anatase TiO2, point defect W_Ti
functional: DD-RSH-CAM
ZPL position for hole capture by a center of charge +1: 4.07 eV
reorganisation energy λ for hole capture by a centre of charge +1: 1.02 eV
mean phonon energy E_ph for capture of a hole by the +1 charge state: 93 meV
HR factor S, lower limit (h⁺ capture, charge state +1): 10.9
classical barrier height E_b for nonradiative h⁺ capture at q = +1: 2.27 eV
PL peak position for radiative hole capture by the +1 charge state: 3.05 eV